Calculated properties

rev-vdW-DF2 predicts that SiH₄ on the (0001) surface of ruthenium precovered with 6.9 chlorine atoms per nm² (periodic surface cell of 1.02 square nanometres) (remark: it may split as it lands) has a shortest bond from adsorbate Si to surface Ru of 2.41 Å, a shortest bond from adsorbate H to surface Ru of 1.68 Å and a longest Si-H bond length within the adsorbate of 1.81 Å.